Ba2Ir2In in No. 71 | r2SCAN | NN Ir–Ir separation: 2.52 angstrom | NN Ir–In separation: 2.80 angstrom | NN Ba–Ir separation: 3.26 angstrom
C9H13Cl2NO2 in P21 | r2SCAN+rVV10 | NN C–H separation: 1.09 angstrom | NN C–O separation: 1.21 angstrom | NN C–N separation: 1.34 angstrom | NN C–C separation: 1.49 angstrom | NN C–Cl separation: 1.78 angstrom
Nb4AgGaC2 in No. 187 | r2SCAN | NN Nb–C separation: 2.16 angstrom | NN Nb–Ga separation: 2.83 angstrom | NN Nb–Ag separation: 2.98 angstrom
PdPt4Zn2 in No. 166 | r2SCAN | NN Pt–Zn separation: 2.61 angstrom | NN Pd–Pd separation: 2.78 angstrom
Ni3IrSb8 in No. 10 | r2SCAN | NN Ni–Sb separation: 2.54 angstrom | NN Ir–Sb separation: 2.63 angstrom
Yb3Co in No. 62 | r2SCAN | NN Yb–Co separation: 2.76 angstrom
Cs3Ag2PdF9 in P-3m1 | r2SCAN | NN Pd–F separation: 2.01 angstrom | NN Ag–F separation: 2.27 angstrom | NN Cs–F separation: 3.01 angstrom
ScFe6Zn6 in No. 71 | r2SCAN | NN Fe–Fe separation: 2.43 angstrom | NN Fe–Zn separation: 2.50 angstrom | NN Zn–Zn separation: 2.60 angstrom | NN Sc–Zn separation: 2.91 angstrom